Simulation summary

HSE06+D3 run on monoclinic La₄H₈Br₃Cl (Pm, no. 6) finished: average distance d_avg from Br to the 7 nearest atoms = 3.110 Å, average distance d_avg from Cl to the 7 nearest atoms = 2.977 Å